Computed values

Calculations on LiCdAlTe3 (Cm) with HSE06 yield an enthalpy of formation of -0.75 eV/atom.